vacancy of O at the head-to-tail 90° domain wall on (011) in polar orthorhombic (Pca21) HfO2, a twin that exchanges b and c, by the operation (a,c,b), charge 0, defect at (0.25, 0.75, 0.25) of the non-polar parent's cell, O site 3-fold in one domain and 4-fold in the other, one defect per 74 Å² of wall, wall moving with oxygen staying in its cation tetrahedron
functional: PBEsol on r2SCAN+rVV10 geometries
remark: not checked against measurements
barrier to domain-wall motion in the defect-free reference, same wall area: 0.079 eV